hydroxylated monoclinic HfO2(001), with 7.6 bridging OH per nm², F atom (in C4HF6; bonded to C; F-C 1.36 Å; one of 3 alike) of reacted hexafluorobutadiene (turned into C4HF6 (with H from the slab, on Hf and O)), coverage 0.95 per nm² | r2SCAN+rVV10 (remark: other products may be lower) | z coordinate relative to the highest non-hydrogen atom of the slab without adsorbate: 1.9 angstrom